Simulation summary

| crystal | symmetry | functional | remark | energy of mixing from KSn2Cl5 and CsSn2Cl5 in the I4/mcm structure [meV/atom] |
|---|---|---|---|---|
| tetragonal CsKSn<sub>4</sub>Cl<sub>10</sub> | I422, tetragonal | DFT-r2SCAN | doubtful: the cell and its end members may not have kept one structure | 2.117 |